compound	case	method	remark	result
fluorinated β-Ga2O3(010), with 2.9 terminal F and 8.7 bridging F per nm²	etch step *GaF3 + HF(g) → *GaF3-F + H (on 1 O) (HF splitting its H-F bond), 1.37 nm² cell	r2SCAN+rVV10	not checked against measurements; the surface is metastable, as it has a lower form	adsorption energy before reaction (negative if bound) -1.39 eV; reaction energy (from the separated reactants to the product) -0.96 eV
CF₃C(O)₂CHC(O)CF(O)O_ads on copper (111)	-	optB88-vdW//rev-vdW-DF2	the same calculation in rev-vdW-DF2 missed its lab check	formation energy (against H2O(g), CH4(g), HF(g) and H2(g)) 10.63 eV
reaction POF(g) + e⁻ → PF(g) + O⁻(g)	-	r2SCAN-D4//ωB97X-D3(BJ)	not checked against measurements	thermochemical threshold energy at 0 K 5.42 eV
gas-phase protolysis Ti(N(CH3)2)4 + CH3OH → Ti(N(CH3)2)3(CH3O) + HN(CH3)2	-	ωB97M-V//ωB97X-D3(BJ)	-	Eckart tunneling factor at the highest transition state (100 °C) 1; Eckart tunneling factor at the highest transition state (200 °C) 1; Eckart tunneling factor at the highest transition state (300 °C) 1; Eckart tunneling factor at the highest transition state (400 °C) 1
Σ13 (320)[001] symmetric tilt grain boundary in bcc Nb	-	r2SCAN meta-GGA	this method missed its lab check	grain boundary energy 0.923 J/m²; excess volume per area 0.16 Å
loss of OH from Sr(OH)₂ to give Sr(OH) in the gas phase	-	PBE0-D3(BJ)//ωB97X-D3(BJ)	not checked against measurements	bond dissociation energy at 0 K 4.26 eV
NH₂/H-terminated AlN(10-10) (one NH₂ on each surface Al, one H on each surface N)	band of the Al-N stretch of NH bonded to Al and Hf (mixed with the Hf-N stretch of NH bonded to Al and Hf; wag of NH2 bonded to Al and Hf; one mode per cell) at the reacting site after the step N-H* + HfCl4 → N-HfCl3* + HCl, 0.9 nm² cell	HSE06-D3(BJ)	the product may have lower forms	mean length of the stretching bonds 1.822 Å
elementary step *BF → *B + *F on Mo(110)	-	harmonic transition-state theory on RPBE//rev-vdW-DF2	-	log10 of the forward rate constant in s⁻¹ (200 °C) -3.7; log10 of the forward rate constant in s⁻¹ (300 °C) -0.9; log10 of the forward rate constant in s⁻¹ (400 °C) 1.1; log10 of the backward rate constant in s⁻¹ (300 °C, per site at unit coverages) 4.3
the gas-phase ion-pair formation e⁻ + SbH2(NCO) → SbH2⁺ + NCO⁻ + e⁻	-	ωB97M-V//ωB97X-D3(BJ)	not checked against measurements	thermochemical threshold energy at 0 K 8.28 eV
polar orthorhombic (Pca21) ZrO2	(101) film at +3% biaxial strain, single domain, axis 1 the long one and 3 along the polarization as counted from fluorite	r2SCAN+rVV10	functionals disagree widely	clamped-ion piezoelectric constant e33 0.61 C/m²; internal-strain part of the piezoelectric constant e33 -3.10 C/m²
gas-phase dissociative ionization e⁻ + ZnCpEt → ZnCp⁺ + C2H5 + 2 e⁻	-	PBE0-D3(BJ)//ωB97X-D3(BJ)	not checked against measurements	thermochemical threshold energy at 0 K 10.24 eV
diamond cubic Si	Mo interstitial (Moᵢ), charge +1, spin 1/2, about C3v symmetry, nucleus: Mo with 10 Si at 2.43 to 2.80 Å, part of the defect and with the most spin	r2SCAN on HSE06 geometries	transition-metal guests' couplings missed their lab check; sensitive to the k-mesh; rough, as it's sensitive to the k-mesh; the orbital term is left out, and may be large	isotropic ⁹⁵Mo hyperfine coupling a 21.6 MHz; axial ⁹⁵Mo hyperfine coupling b (A∥ = a + 2b) -5.77 MHz
H2 adsorbed on fluorinated monoclinic HfO2(-111), with 18.3 F per nm²	coverage 0.76 per nm², intact	r2SCAN+rVV10	the surface is metastable, as it has a lower form	deformation energy of the surface 0.01 eV; deformation energy of the adsorbate 0.00 eV; interaction energy of the deformed adsorbate and surface -0.11 eV; nonlocal dispersion term of the adsorption energy -0.06 eV; zero-point energy change on adsorption 0.07 eV; highest harmonic wavenumber of the adsorbate 4371 cm-1
free-standing Hf₀.₅Zr₀.₅O₂ slab (parent phase: polar orthorhombic Pca21, orientation: (001), cation layers: 6)	polar axis c, Hf and Zr in alternate planes, in-plane lattice relaxed, with areas as cut, bare, faces named by its polarization as cut	r2SCAN+rVV10	not checked against measurements; the film left that phase as it relaxed, and what it became depends on the search	excess energy per surface area (mean of both faces, relative to the crystal) 1.301 J/m²; energy relative to the bulk monoclinic (P21/c) phase 397.3 meV per cation; vacuum level at the polarization's positive face minus that at its negative face 0.01 eV
layered hexagonal (held flat) GaN with La on 8.33% of the cation sites	stress-free, one quasi-random Ga44La4N48 cell	r2SCAN+rVV10	not checked against measurements	energy relative to the wurtzite phase 435.2 meV per formula unit
gas-phase reaction NHNH → NHN + H	-	r2SCAN+rVV10//PBE0-D3(BJ)	not checked against measurements	reaction enthalpy at 298 K 243.4 kJ/mol